Simulation summary

Calculations on Fe6Co5Ni (No. 47) with GGA-PBE yield a density of states within about 0.4 eV of the Fermi energy of 0.853 states/eV per atom, a spin polarization near the Fermi level of -62.19 % and a maximum site-projected spin moment of 2.748 μ_B. Calculations on ordered Si3.5Ge0.5C3 (No. 44) (+1.6% uniaxial strain along [001]) with PBE+D3(BJ) yield a density of states within about 0.4 eV of the Fermi energy of 0.076 states/eV per atom. With GGA-PBE, we obtain for Zr2Ag (Cmmm) a density of states within about 0.4 eV of the Fermi energy of 1.378 states/eV per atom and an E − E(I4/mmm ordering) of 161.8 meV/atom. Calculations on HfTa3Si4 (No. 59) with GGA-PBEsol yield a density of states within about 0.4 eV of the Fermi energy of 0.424 states/eV per atom. With GGA-PBEsol, we obtain for Li2Mn3VO8 (R-3m) a density of states within about 0.4 eV of the Fermi energy of 0.513 states/eV per atom, a spin polarization near the Fermi level of -1.68 % and a maximum site-projected spin moment of 2.492 μ_B. Calculations on Ca2NiH4 (No. 65) with GGA-PBEsol yield a density of states within about 0.4 eV of the Fermi energy of 0.299 states/eV per atom. Calculations on TiTa8AlC6 (No. 187) with r²SCAN yield a density of states within about 0.4 eV of the Fermi energy of 0.382 states/eV per atom, a spin polarization near the Fermi level of 4.72 % and a maximum site-projected spin moment of 0.785 μ_B. With GGA-PBE, we obtain for Ti3V2Si3 (No. 193) (+3% biaxial strain in the (10-10) plane) a density of states within about 0.4 eV of the Fermi energy of 0.733 states/eV per atom, an energy relative to the unstrained structure of 22.65 meV/atom and an average in-plane stress (tensile positive) of 8.332 GPa.